{"compound": "the reaction SiH2N(CH3)2* → SiHN(CH3)2* + H* on Si-terminated hexagonal MoSi2(10-11)", "method": "harmonic transition-state theory on optB88-vdW//rev-vdW-DF2", "remark": "the same calculation in rev-vdW-DF2 missed its lab check on barriers; the surface itself rearranges", "log10(k_1/s⁻¹), forward step, T = 200 °C": 13.0, "log10(k_1/s⁻¹), forward step, T = 300 °C": 13.1, "log10(k_1/s⁻¹), forward step, T = 400 °C": 13.1, "log10 of the backward rate constant in site⁻¹ s⁻¹ at 300 °C and unit coverages": 8.7}
{"compound": "B2H6 on an amorphous Al2O3 film surface with [OH] = 7.2 nm⁻²", "system": "non-dissociative adsorption, θ = 0.90 nm⁻²", "method": "r2SCAN+rVV10", "remark": "one small patch, and a learned potential made the glass; the surface is metastable, as it has a lower form; at best metastable, as a reacted form is lower in r2SCAN+rVV10", "deformation energy of the substrate [eV]": 0.03, "molecular deformation energy on adsorption [eV]": 0.01, "E_int between the deformed adsorbate and surface [eV]": -0.54, "dispersion component of the adsorption energy from the nonlocal correlation functional [eV]": -0.22}
{"compound": "amorphous indium gallium zinc oxide with an atomic ratio of In:Ga:Zn = 1:1:2", "system": "Zn atom (bonded to 4 O at 1.96 to 2.06 Å), melt-quench model no. 3, without defects", "method": "HSE06 on r2SCAN geometries", "remark": "such values missed their lab check; a learned potential made the glass", "⁶⁷Zn C_Q [MHz]": 12.0}
{"compound": "α-cristobalite SiO2(101) with 4.9 Q3 silanols (single Si-OH) per nm²", "system": "reaction O-MoCl4* + H2 → O-MoHCl3* + HCl (co-reactant's ligand exchange; following O-H* + MoCl5 → O-MoCl4* + HCl; the grafted Mo is bonded to one O of the surface), cell cross-section 1.63 nm² parallel to the surface", "method": "HSE06-D3(BJ)//r2SCAN+rVV10 with a CCSD(T) cluster correction", "remark": "r2SCAN+rVV10 missed its lab check on barriers", "overall activation energy, largest rise from any state to a later one, with desorption included [eV]": 0.75}
{"compound": "Ca-doped polar orthorhombic ZrO2 (Pca2₁) with Ca on 3.12% of cation sites and charge-compensating vacancies on 1.56% of O sites", "system": "(111)-oriented film at -2% epitaxial strain, biaxial, one Zr31CaO63 special quasirandom structure, uniform switching through the Pbcm phase, oxygen ions passing through the cation planes", "method": "DFT (r2SCAN)", "remark": "the same calculation in r2SCAN+rVV10 missed its lab check; real films switch at far lower fields", "intrinsic coercive field for forward switching, from the steepest slope of the energy path [MV/cm]": 14.3, "intrinsic E_c from the steepest slope of the path (backward) [MV/cm]": 15.6}
{"compound": "amorphous HfO2 surface with an OH density of 6.7 nm⁻²", "system": "reaction Hf(NMe2)4 → HfC8H24N4(H)* (in which the surface's O-H bond parts, with what it took from the surface in brackets; Hf(NMe2)4 = tetrakis(dimethylamido)hafnium) at a full inhibitor layer of ethanethiol (bound by EtSH + OH* → C2H5S* + H2O; 3.3 per nm²), cell footprint 1.19 nm²", "method": "rev-vdW-DF2//r2SCAN+rVV10", "remark": "not checked against measurements; one patch of a glass that a learned potential made", "E(adsorbed products) − E(separated reactants) [eV]": -1.25}
{"compound": "the reaction AlH(EtCp)* → Al(EtCp)* + H* on Al/Co-terminated CoAl(110)", "method": "rev-vdW-DF2", "remark": "this method puts whole depositions too far uphill", "ΔE_rxn (species adsorbed separately) [eV]": -0.58}
{"compound": "one Hf atom on free-standing pristine monolayer 1T-TiS2", "system": "at its deepest site", "method": "r2SCAN+rVV10", "remark": "a lower state that displaces an atom of the sheet isn't counted", "distance of the atom from the monolayer mid-plane [Å]": 1.31, "net Bader charge of Hf [e]": 2.05, "nearest-neighbour Hf–S distance [Å]": 2.37, "nearest-neighbour Hf–Ti distance [Å]": 3.06}